PdAg3Au2Sn2 in Pm, #6 / PBE / mean distance from the Au site to its 12 nearest neighbours: 2.996 Å